Relaxed structures from a DFT study of a free-standing 0.43 nm diameter [100] nanowire of Ir (Fm-3m); 4 atoms per repeat

They can include metastable forms, forms that only their symmetry keeps from distorting, and reference structures, such as a clean host or a free molecule. Many lattices were held, and may come from another functional.

A wire (4 Ir atoms, spin-polarized), relaxed in r2SCAN:
4
Lattice="3.8524 0 0 0 13.7 0 0 -6.85 11.8645" pbc="T F F"
Ir 1.952 3.095 4.686
Ir 0.026 2.164 5.664
Ir 0.025 4.686 6.201
Ir 1.951 3.755 7.179
